Simulation summary

Sn4PbSeTe4 in Cm
functional: HSE06
formation energy from the elements: -0.33 eV atom⁻¹

NbPt in P4/nmm
functional: MS-PBEl
formation energy from the elements: -0.45 eV atom⁻¹

RbFeSe2 in C2/c
functional: r²SCAN
formation energy from the elements: -0.95 eV atom⁻¹

LaAuSi2 in R-3m
functional: vdW-DF3-opt1
remark: doubtful: it includes the strain energy of another functional's geometry
formation energy from the elements: -0.53 eV atom⁻¹

Y4AuZn in P4/mmm
functional: PBEsol
formation energy from the elements: -0.38 eV atom⁻¹

ReMo2S5Te in Cm
functional: HSE06+D3(BJ)
formation energy from the elements: -0.74 eV atom⁻¹

Ti2AgPdGa2 in P-6m2
functional: PBEsol
formation energy from the elements: -0.45 eV atom⁻¹

HfMoSi in Ima2
functional: PBEsol
formation energy from the elements: -0.59 eV atom⁻¹